bare copper(111) versus amorphous SiO$_{2}$, OH coverage 4.1 nm⁻², initial uptake of tetrakis(dimethylamido)hafnium after the inhibitor acetic acid (100 Pa; a layer with a one-molecule gap in each cell wherever it stays), p$_{precursor}$ = 10 Pa | transition-state theory on rev-vdW-DF2//r2SCAN+rVV10 (no better than guessing on published processes) (remark: this method missed its lab check on sticking probabilities; first steps on ideal surfaces, not a film's selectivity; one patch of a glass that a learned potential made; the limits are for a further step that takes 1 s or no time; the slab has a lower form; this approach missed its lab check on selectivity; uptake on Cu(111) is rough; uptake on SiO2 is rough) | lower bound on the base-10 logarithm of the uptake rate on Cu(111) relative to SiO$_{2}$ at 150 °C: -15.0 | upper limit of log10 of the uptake rate on Cu(111) over that on SiO$_{2}$ at 150 °C: -7.6